Relaxed structures from a DFT study of the gas-phase oxidative addition Ru(CH2CHCHCH2)(CO)2 + HBr → RuH(CH2CHCHCH2)Br(CO)2

They can include metastable forms and fragments. Learned potentials proposed many of the starting structures.

A free molecule (1 Br, 6 C, 7 H, 2 O and 1 Ru atoms, singlet), relaxed in ωB97X-D3(BJ):
17
pbc="F F F"
Ru -0.372 0.088 -0.519
Br 0.041 -2.355 -1.283
C -0.911 -0.321 1.776
H -1.212 0.688 2.064
H -1.61 -1.136 1.98
C 0.388 -0.621 1.432
H 0.7 -1.662 1.309
C 1.263 0.445 0.931
H 1.213 1.446 1.368
C 1.981 0.198 -0.22
H 2.181 -0.823 -0.558
H 2.53 1.013 -0.701
C -2.211 -0.188 -0.883
O -3.318 -0.355 -1.081
C -0.078 0.784 -2.25
O 0.125 1.216 -3.283
H -0.709 1.583 -0.084

The reactants' complex (1 Br, 6 C, 7 H, 2 O and 1 Ru atoms, singlet), relaxed in ωB97X-D3(BJ):
17
pbc="F F F"
Ru -0.053 0.609 -0.078
C 0.365 -0.979 -1.389
H -0.541 -1.52 -1.686
H 1.053 -0.821 -2.226
C 0.968 -1.297 -0.105
H 2.045 -1.418 0.041
C 0.09 -1.289 1.002
H 0.508 -1.334 2.013
C -1.294 -0.979 0.783
H -1.905 -0.809 1.676
H -1.831 -1.469 -0.034
C -1.47 1.428 -1.035
O -2.33 1.805 -1.692
C 1.341 1.677 -0.795
O 2.19 2.307 -1.242
Br -0.235 1.996 2.139
H 1.1 2.094 2.627

A free molecule (1 Br, 6 C, 7 H, 2 O and 1 Ru atoms, singlet), relaxed in ωB97X-D3(BJ):
17
pbc="F F F"
Ru -0.541 0.047 -0.542
Br -0.988 -2.427 -0.915
C 1.87 -0.609 -0.339
H 1.661 -1.654 -0.586
H 2.632 -0.085 -0.922
C 1.336 -0.024 0.781
H 1.645 0.983 1.082
C 0.188 -0.652 1.442
H 0.127 -1.743 1.428
C -0.916 0.078 1.821
H -0.86 1.149 2.033
H -1.813 -0.447 2.157
C -0.503 1.912 -0.407
O -0.529 3.054 -0.343
C -0.583 0.116 -2.436
O -0.626 0.135 -3.571
H -2.102 0.167 -0.682

A free molecule (1 Br, 6 C, 7 H, 2 O and 1 Ru atoms, singlet), relaxed in ωB97X-D3(BJ):
17
pbc="F F F"
Ru -0.6 -0.288 -0.37
Br -0.359 -2.75 0.245
C 1.624 -0.47 -1.166
H 1.711 -1.543 -0.98
H 1.843 -0.11 -2.174
C 1.506 0.433 -0.131
H 1.595 1.508 -0.325
C 1.033 -0.007 1.185
H 1.311 -1.006 1.53
C 0.053 0.693 1.841
H -0.405 0.273 2.74
H -0.166 1.738 1.607
C -0.979 1.413 -1.044
O -1.232 2.434 -1.494
C -2.418 -0.646 0.047
O -3.506 -0.866 0.289
H -1.012 -0.804 -1.799
